{"compound": "TaPt", "space_group": "P4/nmm, #129", "system": "+3% biaxial strain in the (100) plane", "method": "HSE06 hybrid DFT", "volume [Å³/atom]": 16.9}
{"compound": "CaNiF₆", "space_group": "R3̄, #148", "system": "+1.5% uniaxial strain along [1-100]", "method": "HSE06 hybrid DFT", "volume [Å³/atom]": 13.8}